compound, system, functional, remark, energy of mixing from SnO and NiO as such sheets [meV/atom]
NiSnO2, ultrathin sheet, PBEsol, doubtful: it includes the strain energy of another functional's geometry, -86.11